Calculated properties

compound  symmetry  case  method  remark  result
tetragonal Ru2Al3  I4/mmm  one S atom captured by the Al monovacancy, energetically preferred site on the aluminum sublattice, sulfur adjacent to 4 Ru and 5 Al  r2SCAN  not checked against measurements  vacancy trapping energy of interstitial sulfur neglecting zero-point energy (positive when trapping is favorable) 4.70 eV; Eb of interstitial S to the vacancy (with ZPE, Eb > 0 for attraction) 4.72 eV
RhSi  Pnma  S trapped at a vacancy of Rh, S next to 4 Si and 1 Rh  PBEsol on rescaled r2SCAN geometries  not checked against measurements  vacancy trapping energy of interstitial sulfur neglecting zero-point energy (positive when trapping is favorable) 3.57 eV; vacancy trap binding energy for the sulfur interstitial (attraction positive, r2SCAN ZPVE included) 3.60 eV
cubic PtAl2  Fm-3m  one S atom captured by the Al monovacancy, S with 4 Pt and 6 Al neighbors  r2SCAN  not checked against measurements; the lowest interstitial has a host atom off its site, which may take a high barrier to reach; in the undisturbed crystal it would dissolve less, bind to vacancies much more strongly and perhaps move faster  vacancy trapping energy of interstitial sulfur neglecting zero-point energy (positive when trapping is favorable) 0.70 eV; Eb of interstitial S to the vacancy (with ZPE, Eb > 0 for attraction) 0.70 eV